DFT-r2SCAN gives MoZr5N5 (C2/m) an E_form of -1.5 eV atom⁻¹.

DFT-r2SCAN predicts that Hg2Mg2SSe3 (P3m1) has an E_form of -0.9 eV atom⁻¹.